First-principles data

| Crystal | Space group | Functional | Result |
|---|---|---|---|
| hexagonal CaSiTeO<sub>6</sub> | P-6c2, No. 188 | r²SCAN | crystal density 4.52 g/cm^3; energy relative to competing phases 18 meV per atom; E<sub>coh</sub> 5.19 eV/atom |
| hexagonal molybdenum technetium carbide (Mo<sub>2</sub>Tc<sub>2</sub>C<sub>3</sub>) | P-6m2, No. 187 | r²SCAN | modulus of rigidity 236 GPa; Young's modulus (Y) 582 GPa |
| triclinic AlSi<sub>2</sub>B<sub>4</sub>O<sub>5</sub>N<sub>4</sub>(OH) | P-1, No. 2 | G0W0 with the Bethe-Salpeter equation (from r2SCAN) | lowest G₀W₀-BSE excitation energy at Q = 0 5.79 eV; calculated exciton binding energy E<sub>b</sub> accounted for in the optical band gap 1.23 eV |
| monoclinic copper nickel oxide (CuNi<sub>4</sub>O<sub>5</sub>) | C2/m, No. 12 | r2SCAN+U | modulus of rigidity 93 GPa; Young's modulus (Y) 242 GPa |
| Li2MgB4C4 | C2/c | r2SCAN+rVV10 | modulus of rigidity 123 GPa; Young's modulus (Y) 295 GPa |
| hexagonal intermetallic Mo<sub>5</sub>Os<sub>4</sub>Ir<sub>15</sub> | P-6m2, No. 187 | r²SCAN | formation energy per atom -0.28 eV/atom |
| orthorhombic cesium titanium telluride (Cs<sub>2</sub>TiTe<sub>3</sub>) | Cmcm, No. 63 | r2SCAN+rVV10 | modulus of rigidity 6 GPa; Young's modulus (Y) 17 GPa |
| YHfN2 | P4/mmm | r²SCAN | modulus of rigidity 159 GPa; Young's modulus (Y) 383 GPa |
| Ho21Ga40Sb2 | P-1 | HSE | crystal density 8.21 g/cm^3; energy relative to competing phases 35 meV per atom |
| In5Al3Te12 | P1 | HSE | calculated lowest direct bandgap 1.49 eV |
| tetragonal RbNa<sub>2</sub>Th<sub>2</sub>Mg<sub>4</sub>P<sub>4</sub>N<sub>2</sub>F | I4/mmm, No. 139 | r2SCAN+rVV10 | magnetization M 0.00 Bohr magnetons per atom |
| rhombohedral yttrium aluminum carbide (YAl<sub>3</sub>C<sub>3</sub>) | R-3m, No. 166 | r²SCAN | formation energy per atom -0.38 eV/atom |